Formula  System  Theory  Remark  Result
the gas-phase reaction Ru(C6H6)(C4H6) → Ru(C4H6) + C6H6  C4H6: butadiene  a collision-limit estimate on ωB97M(2)//PBE0-D3(BJ)  not checked against measurements; far from the other functionals  common logarithm of an upper bound on the high-pressure-limit rate constant in s⁻¹ at 200 °C -19.9; common logarithm of an upper bound on the high-pressure-limit rate constant in s⁻¹ at 300 °C -13.1; common logarithm of an upper bound on the high-pressure-limit rate constant in s⁻¹ at 400 °C -8.4
the gas-phase reaction Bi(SH)3 → Bi(SH)2 + SH  -  a collision-limit estimate on PBE0-D3(BJ)  not checked against measurements  common logarithm of an upper bound on the high-pressure-limit rate constant in s⁻¹ at 200 °C -7.5; common logarithm of an upper bound on the high-pressure-limit rate constant in s⁻¹ at 300 °C -3.2; common logarithm of an upper bound on the high-pressure-limit rate constant in s⁻¹ at 400 °C -0.2
the gas-phase reaction AlEt3(OMe2) → AlEt3 + Me2O  -  a collision-limit estimate on r²SCAN-D4//PBE0-D3(BJ)  not checked against measurements  common logarithm of an upper bound on the high-pressure-limit rate constant in s⁻¹ at 200 °C 8.9; common logarithm of an upper bound on the high-pressure-limit rate constant in s⁻¹ at 300 °C 10.5; common logarithm of an upper bound on the high-pressure-limit rate constant in s⁻¹ at 400 °C 11.6
gas-phase reaction NbF4(OtBu) → NbF4 + OtBu  -  a collision-limit estimate on ωB97M(2)//PBE0-D3(BJ)  not checked against measurements  common logarithm of an upper bound on the high-pressure-limit rate constant in s⁻¹ at 200 °C -25.5; common logarithm of an upper bound on the high-pressure-limit rate constant in s⁻¹ at 300 °C -17.6; common logarithm of an upper bound on the high-pressure-limit rate constant in s⁻¹ at 400 °C -12.1
the gas-phase reaction AlCl2(NHiPr) → AlCl2 + NHiPr  -  a collision-limit estimate on CCSD(T)//PBE0-D3(BJ)  not checked against measurements  common logarithm of an upper bound on the high-pressure-limit rate constant in s⁻¹ at 200 °C -26.9; common logarithm of an upper bound on the high-pressure-limit rate constant in s⁻¹ at 300 °C -18.7; common logarithm of an upper bound on the high-pressure-limit rate constant in s⁻¹ at 400 °C -12.9
gas-phase reaction Sc(acac)3 → Sc(acac)2 + acac  acac: acetylacetonato  a collision-limit estimate on ωB97M(2)//PBE0-D3(BJ)  not checked against measurements; the functionals disagree widely  common logarithm of an upper bound on the high-pressure-limit rate constant in s⁻¹ at 200 °C -34.4; common logarithm of an upper bound on the high-pressure-limit rate constant in s⁻¹ at 300 °C -24.7; common logarithm of an upper bound on the high-pressure-limit rate constant in s⁻¹ at 400 °C -18.0
the gas-phase reaction Ga(tBu)Cl2 → GaCl2 + tBu  -  a collision-limit estimate on PBE0-D3(BJ)  not checked against measurements  common logarithm of an upper bound on the high-pressure-limit rate constant in s⁻¹ at 200 °C -8.5; common logarithm of an upper bound on the high-pressure-limit rate constant in s⁻¹ at 300 °C -3.6; common logarithm of an upper bound on the high-pressure-limit rate constant in s⁻¹ at 400 °C -0.2
gas-phase reaction NBr3 → NBr2 + Br  -  a collision-limit estimate on ωB97M(2)//PBE0-D3(BJ)  not checked against measurements  common logarithm of an upper bound on the high-pressure-limit rate constant in s⁻¹ at 200 °C 3.7; common logarithm of an upper bound on the high-pressure-limit rate constant in s⁻¹ at 300 °C 6.0; common logarithm of an upper bound on the high-pressure-limit rate constant in s⁻¹ at 400 °C 7.6
gas-phase reaction ZrCp2Cl2 → ZrCp2Cl + Cl  -  a collision-limit estimate on CCSD(T)//PBE0-D3(BJ)  not checked against measurements  common logarithm of an upper bound on the high-pressure-limit rate constant in s⁻¹ at 200 °C -29.2; common logarithm of an upper bound on the high-pressure-limit rate constant in s⁻¹ at 300 °C -21.1; common logarithm of an upper bound on the high-pressure-limit rate constant in s⁻¹ at 400 °C -15.5
gas-phase reaction [Lu(OiPr)3]2 → 2 Lu(OiPr)3  -  a collision-limit estimate on ωB97M(2)//PBE0-D3(BJ)  not checked against measurements  common logarithm of an upper bound on the high-pressure-limit rate constant in s⁻¹ at 200 °C -11.2; common logarithm of an upper bound on the high-pressure-limit rate constant in s⁻¹ at 300 °C -5.0; common logarithm of an upper bound on the high-pressure-limit rate constant in s⁻¹ at 400 °C -0.6
gas-phase reaction SiH(NMe2)3 → Si(NMe2)3 + H  -  a collision-limit estimate on r²SCAN-D4//PBE0-D3(BJ)  not checked against measurements  common logarithm of an upper bound on the high-pressure-limit rate constant in s⁻¹ at 200 °C -23.6; common logarithm of an upper bound on the high-pressure-limit rate constant in s⁻¹ at 300 °C -16.4; common logarithm of an upper bound on the high-pressure-limit rate constant in s⁻¹ at 400 °C -11.4
gas-phase reaction Zr(NMe2)4(NHMe2) → Zr(NMe2)4 + HNMe2  -  a collision-limit estimate on ωB97M-V//PBE0-D3(BJ)  not checked against measurements  common logarithm of an upper bound on the high-pressure-limit rate constant in s⁻¹ at 200 °C 12.7
gas-phase reaction Zr(CH2SiMe3)Cl3 → ZrCl3 + CH2SiMe3  -  a collision-limit estimate on ωB97M(2)//PBE0-D3(BJ)  not checked against measurements  common logarithm of an upper bound on the high-pressure-limit rate constant in s⁻¹ at 200 °C -14.4; common logarithm of an upper bound on the high-pressure-limit rate constant in s⁻¹ at 300 °C -8.4; common logarithm of an upper bound on the high-pressure-limit rate constant in s⁻¹ at 400 °C -4.2
the gas-phase reaction MoCl5(thf) → MoCl5 + THF  thf: tetrahydrofuran  a collision-limit estimate on ωB97M-V//PBE0-D3(BJ)  not checked against measurements  common logarithm of an upper bound on the high-pressure-limit rate constant in s⁻¹ at 200 °C 9.7; common logarithm of an upper bound on the high-pressure-limit rate constant in s⁻¹ at 300 °C 11.2; common logarithm of an upper bound on the high-pressure-limit rate constant in s⁻¹ at 400 °C 12.3
gas-phase reaction Sn(NEtMe)4 → Sn(NEtMe)3 + NEtMe  -  a collision-limit estimate on PBE0-D3(BJ)  not checked against measurements  common logarithm of an upper bound on the high-pressure-limit rate constant in s⁻¹ at 200 °C -3.1; common logarithm of an upper bound on the high-pressure-limit rate constant in s⁻¹ at 300 °C 1.1; common logarithm of an upper bound on the high-pressure-limit rate constant in s⁻¹ at 400 °C 4.0
gas-phase reaction Fe(nacnac)3 → Fe(nacnac)2 + nacnac  nacnac: N,N'-dimethyl-2,4-pentanediiminato  a collision-limit estimate on ωB97M(2)//PBE0-D3(BJ)  not checked against measurements; the functionals disagree widely; far from the other functionals; a ground state's spin is unsure  common logarithm of an upper bound on the high-pressure-limit rate constant in s⁻¹ at 200 °C -1.4; common logarithm of an upper bound on the high-pressure-limit rate constant in s⁻¹ at 300 °C 3.2; common logarithm of an upper bound on the high-pressure-limit rate constant in s⁻¹ at 400 °C 6.3